Calculated properties

An O atom (of a hydroxyl; neighbours Ga at 1.98 Å (which has 5 O), In at 2.20 Å (6 O), Zn at 2.30 Å (5 O); H at 0.969 Å; 0.97 Å from the defect) at interstitial H (charge +1; as a hydroxyl; nearest metals Zn at 2.5 Å, Ga at 2.5 Å, In at 2.6 Å, Zn at 2.6 Å and In at 2.9 Å) in non-crystalline InGaZnO₄ was studied in r2SCAN meta-GGA (remark: not checked against measurements; a learned potential made the glass; includes a lasting rearrangement of the glass; without the cell's charged background, about 0.2 eV higher per unit of positive charge; with the core hole its sign may differ), where its initial-state O 1s binding-energy shift (relative to its element's mean in the defect-free film) equals 1.03 eV and its initial-state O 1s binding-energy shift (relative to the same atom without the defect) equals 1.20 eV.